* tetragonal rutile SnO2, silver-for-tin substitution, spin magnetic moments of 2 and 1 μB in charge states -1 and -2, respectively: DD-r²SCAN ΔQ in the one-dimensional configuration coordinate diagram (-1/-2) 1.46 amu^½ Å, max. atomic displacement, -1/-2 0.16 angstrom
* CaF2 (Fm-3m), La on Ca's site, net spin 1 μB at charge 0 and 0 μB at charge -1, in a metastable form at charge -1: HISS ΔQ in the one-dimensional configuration coordinate diagram (0/-1) 2.30 amu^½ Å, max. atomic displacement, 0/-1 0.12 angstrom
* alpha-quartz SiO2 (P3221), magnesium–fluorine complex (Mg(Si)–F(O)), spin magnetic moments of 1 and 0 μB in charge states +2 and +1, respectively: HSE06 (remark: it has rearranged away from the named sites) ΔQ in the one-dimensional configuration coordinate diagram (+2/+1) 2.53 amu^½ Å, max. atomic displacement, +2/+1 0.30 angstrom
* rutile TiO2, technetium-for-titanium substitution, spin magnetic moments of 1 and 2 μB in charge states +2 and +1, respectively: r2SCAN (remark: depends on the cell's size) ΔQ in the one-dimensional configuration coordinate diagram (+2/+1) 2.02 amu^½ Å, max. atomic displacement, +2/+1 0.10 angstrom
* zincblende GaAs, tantalum at an interstitial site, spin magnetic moments of 3 and 2 μB in charge states +2 and +1, respectively: r2SCAN ΔQ in the one-dimensional configuration coordinate diagram (+2/+1) 2.48 amu^½ Å, max. atomic displacement, +2/+1 0.09 angstrom
* beta-Si3N4, carbon–carbon complex (C(Si)–C(Si)), M_tot = 0 μ_B at q = -2, M_tot = 1 μ_B at q = -3, metastable state at q = -2: r2SCAN (remark: it has rearranged away from the named sites; one charge is never the lowest (negative U)) ΔQ in the one-dimensional configuration coordinate diagram (-2/-3) 3.79 amu^½ Å, max. atomic displacement, -2/-3 0.81 angstrom
* alpha-Al2O3, vacancy–fluorine complex (Vac(O)–F(O)), M_tot = 0 μ_B at q = +3, M_tot = 1 μ_B at q = +2, metastable state at q = +3: r2SCAN (remark: the pair isn't bound at some charges) ΔQ in the one-dimensional configuration coordinate diagram (+3/+2) 1.86 amu^½ Å, max. atomic displacement, +3/+2 0.20 angstrom
* cubic Y2O3, nickel-for-yttrium substitution, Y sublattice position coordinated by 6 O atoms, mean separation 2.28 Å, total spin magnetization 2 μB (charge state -1), 1 μB (charge state -2), metastable state of the -1 defect: HSE06 ΔQ in the one-dimensional configuration coordinate diagram (-1/-2) 6.24 amu^½ Å, max. atomic displacement, -1/-2 0.75 angstrom
* cubic BN, manganese-for-boron substitution, spin magnetic moments of 2 and 1 μB in charge states +2 and +1, respectively: HSE06 ΔQ in the one-dimensional configuration coordinate diagram (+2/+1) 0.38 amu^½ Å, max. atomic displacement, +2/+1 0.03 angstrom
* InGaZnO4 (P2/m), Al on Zn's site next to interstitial O, with its cations ordered, net spin 1 μB at charge 0 and 0 μB at charge -1: HISS (remark: one charge is never the lowest (negative U)) ΔQ in the one-dimensional configuration coordinate diagram (0/-1) 3.94 amu^½ Å, max. atomic displacement, 0/-1 0.33 angstrom
* sphalerite (ZnS), sulfur vacancy defect, spin magnetic moments of 0 and 1 μB in charge states 0 and -1, respectively: HSE06 ΔQ in the one-dimensional configuration coordinate diagram (0/-1) 5.73 amu^½ Å, max. atomic displacement, 0/-1 0.30 angstrom
* monoclinic HfO2 (P21/c), C on O's site next to La on Hf's site, on the O site with 3 Hf neighbours at a mean 2.08 Å, net spin 1 μB at charge +2 and 2 μB at charge +1, in a metastable form at charge +1: r2SCAN (remark: it has rearranged away from the named sites; one charge is never the lowest (negative U)) ΔQ in the one-dimensional configuration coordinate diagram (+2/+1) 2.82 amu^½ Å, max. atomic displacement, +2/+1 0.19 angstrom
* interstitial O near the interface of amorphous HfO2 on amorphous In2O3, 6.8 Å into the amorphous In2O3 from interface 1, bonded to 1 In + 2 O at charge +2, bonded to 4 In at charge -2: HSE06 (remark: one site in one model; a metastable level; the glass itself may hold the carrier; the defect moves or rebonds away from this site; its depth differs with its charge; this method missed its lab check; includes rebonding) ΔQ = (Σ mi ΔR_i²)^½ between charge states +2 and +1 23.3 amu^½ Å
* 2H-AlN, hydrogen–scandium complex (H(i)–Sc(Al)), M_tot = 0 μ_B at q = +1, M_tot = 1 μ_B at q = 0, metastable state at q = +1: HISS (remark: one charge is never the lowest (negative U)) ΔQ in the one-dimensional configuration coordinate diagram (+1/0) 2.42 amu^½ Å, max. atomic displacement, +1/0 0.98 angstrom
* 3C-SiC, silicon self-interstitial, spin magnetic moments of 1 and 0 μB in charge states +1 and 0, respectively: r2SCAN (remark: one charge is never the lowest (negative U)) ΔQ in the one-dimensional configuration coordinate diagram (+1/0) 0.66 amu^½ Å, max. atomic displacement, +1/0 0.05 angstrom
* rocksalt MgO, osmium-for-magnesium substitution, spin magnetic moments of 2 and 1 μB in charge states +2 and +1, respectively: r2SCAN ΔQ in the one-dimensional configuration coordinate diagram (+2/+1) 1.03 amu^½ Å, max. atomic displacement, +2/+1 0.10 angstrom
* wurtzite ZnO (P63mc), copper-for-zinc substitution, spin magnetic moments of 2 and 1 μB in charge states +1 and 0, respectively: DD-r²SCAN ΔQ in the one-dimensional configuration coordinate diagram (+1/0) 1.84 amu^½ Å, max. atomic displacement, +1/0 0.15 angstrom
* wurtzite GaN, calcium–boron complex (Ca(Ga)–B(Ga)), spin magnetic moments of 2 and 1 μB in charge states +1 and 0, respectively: HSE06 (remark: the same atoms are lower as another defect) ΔQ in the one-dimensional configuration coordinate diagram (+1/0) 1.87 amu^½ Å, max. atomic displacement, +1/0 0.15 angstrom
* beta-Ga2O3 (C2/m), Hf on Ga's site next to a vacancy of Ga, on the Ga site with 4 O neighbours at a mean 1.84 Å and the Ga site with 4 O neighbours at a mean 1.84 Å, net spin 2 μB at charge +2 and 1 μB at charge +1: r2SCAN (remark: the spin is unsure; one charge is never the lowest (negative U); the pair isn't bound at some charges) ΔQ in the one-dimensional configuration coordinate diagram (+2/+1) 6.73 amu^½ Å, max. atomic displacement, +2/+1 0.64 angstrom
* C (Fd-3m), Li on C's site, net spin 1 μB at charge -2 and 0 μB at charge -3: DD-r²SCAN (remark: an unsure charge correction) ΔQ in the one-dimensional configuration coordinate diagram (-2/-3) 0.48 amu^½ Å, max. atomic displacement, -2/-3 0.12 angstrom
* diamond cubic Si, antimony–platinum complex (Sb(Si)–Pt(Si)), spin magnetic moments of 1 and 0 μB in charge states 0 and -1, respectively: HISS (remark: the spin is unsure) ΔQ in the one-dimensional configuration coordinate diagram (0/-1) 5.00 amu^½ Å, max. atomic displacement, 0/-1 0.30 angstrom
* zincblende CdTe (F-43m), ruthenium-for-cadmium substitution, spin magnetic moments of 0 and 1 μB in charge states +2 and +1, respectively: r2SCAN ΔQ in the one-dimensional configuration coordinate diagram (+2/+1) 4.98 amu^½ Å, max. atomic displacement, +2/+1 0.18 angstrom
* ZB InP, sodium-for-indium substitution, spin magnetic moments of 0 and 1 μB in charge states 0 and -1, respectively: HISS (remark: the spin is unsure) ΔQ in the one-dimensional configuration coordinate diagram (0/-1) 11.16 amu^½ Å, max. atomic displacement, 0/-1 1.05 angstrom
* tetragonal SrTiO3 (I4/mcm), Ir on Ti's site, net spin 2 μB at charge +1 and 1 μB at charge 0: DD-r²SCAN (remark: depends on the cell's size; may include a distortion of the host itself) ΔQ in the one-dimensional configuration coordinate diagram (+1/0) 1.55 amu^½ Å, max. atomic displacement, +1/0 0.08 angstrom
* Ga_Si near the Si3N4/GaN heterointerface on the polar faces, 5.0 Å into the amorphous Si3N4 from interface 2, the N face, (000-1), of GaN against Si3N4, at a site bonded to 4 N: HSE06 (remark: one site in one model; involves a charge at which the stack's own anions bond to each other; this method missed its lab check; includes rebonding) ΔQ = (Σ mi ΔR_i²)^½ between charge states +1 and 0 5.1 amu^½ Å
* carbon vacancy close to the interface between a SiO2 overlayer and 4H-SiC(11-20), d = 0.8 Å into 4H-SiC (interface 2), bonds to 1 O + 3 Si: HSE06 (remark: one site in one model; one charge is only metastable; the defect moves or rebonds away from this site; includes a wider rearrangement of the stack; this method missed its lab check; includes rebonding) ΔQ = (Σ mi ΔR_i²)^½ between charge states 0 and -2 12.5 amu^½ Å
* interstitial H near the interface of ZrO2/SiO2 on Si(001), 1.4 Å into the amorphous ZrO2 from interface 3, the second interface of SiO2 with ZrO2, bonded to 1 O at charge +1, bonded to 2 Zr at charge -1: HSE06 (remark: one site in one model; not converged with the cell's size; this method missed its lab check; includes rebonding) ΔQ = (Σ mi ΔR_i²)^½ between charge states +1 and -1 16.3 amu^½ Å
* ordered Hf0.5Zr0.5O2 (Pc), vacancy–scandium complex (Vac(O)–Sc(Hf)), O position, neighbour shell 2 Hf + 1 Zr averaging 2.11 Å, spin moment 1 μB at q = -2, 0 μB at q = -3, metastable at q = -2: DD-r²SCAN (remark: the pair isn't bound at some charges) ΔQ in the one-dimensional configuration coordinate diagram (-2/-3) 4.98 amu^½ Å, max. atomic displacement, -2/-3 0.50 angstrom
* m-ZrO2, iridium-for-zirconium substitution, spin magnetic moments of 0 and 1 μB in charge states -1 and -2, respectively: r2SCAN (remark: one charge is never the lowest (negative U)) ΔQ in the one-dimensional configuration coordinate diagram (-1/-2) 15.96 amu^½ Å, max. atomic displacement, -1/-2 1.08 angstrom
* oxygen vacancy close to the interface between amorphous Al2O3 and (-201) β-Ga2O3, 3.4 Å from interface 1 in a-Al2O3, coordinated by 3 Al: HSE06 (remark: one site in one model; a lower structure may be missing; this method missed its lab check; includes rebonding) ΔQ = (Σ mi ΔR_i²)^½ between charge states +2 and 0 10.0 amu^½ Å
* tetragonal ZrSiO4 (I41/amd), oxygen vacancy defect, spin magnetic moments of 1 and 0 μB in charge states +1 and 0, respectively: r2SCAN (remark: one charge is never the lowest (negative U)) ΔQ in the one-dimensional configuration coordinate diagram (+1/0) 2.47 amu^½ Å, max. atomic displacement, +1/0 0.24 angstrom
* In_Hf point defect close to the interface of amorphous HfO2 on amorphous InGa3Zn2O8, 0.4 Å from interface 1 in a-HfO2, coordinated by 6 O: HSE06 (remark: one site in one model; a metastable level; involves a charge at which the stack's own anions bond to each other; not converged with the cell's size; this method missed its lab check; includes rebonding) ΔQ = (Σ mi ΔR_i²)^½ between charge states +1 and 0 32.3 amu^½ Å